{"formula": "amorphous InGaZnO4 (cooled at 270 K/ps)", "case": "O atom (bonded to 1 In, 1 Ga and 1 Zn; 3.83 Å from the defect) at an O vacancy holding one H (charge -1; as H on metal; the missing O was bonded to 2 In, 1 Ga and 1 Zn; nearest metals Zn at 1.8 Å, In at 1.8 Å, Ga at 1.9 Å, In at 2.7 Å and Ga at 3.3 Å)", "xc": "HSE06 on r2SCAN geometries", "remark": "such values missed their lab check; a learned potential made the glass; it may ionize in a larger cell; metals trap two of the electrons, and in HSE06 such forms are almost never as stable as charge +1; includes a lasting rearrangement of the glass", "quadrupole coupling C_Q of ¹⁷O [MHz]": -3.50}